Simulation summary

[DFT-r2SCAN] WRe₃Be₈ [No. 156]: electron occupation of the 5d subshell per tungsten atom = 4.8, occupied W 5d band centre relative to EF = -3.41 eV, electron occupation of the 5d subshell per rhenium atom = 5.8, occupied Re 5d band centre relative to EF = -3.63 eV
[DFT-r2SCAN] CdZn(SeCN)₄ [No. 82]: elastic constant C16 = -0.3 GPa
[r2SCAN+U] tavorite Fe(SO₄)F [No. 2]: electron DOS effective mass = 20 m₀, effective density of states in the conduction band at 300 K = 2.3e+21 cm^-3, spacing of the two lowest conduction bands in the spin channel of the CBM = 0.00 eV, mh* = 4.6 m₀, hole DOS mass mdh = 4.5 m₀, NV (300 K) = 2.4e+20 cm^-3
[DFT-HSE06] BiInSn₂Se₅ [No. 36]: theoretical Eg = 1.43 eV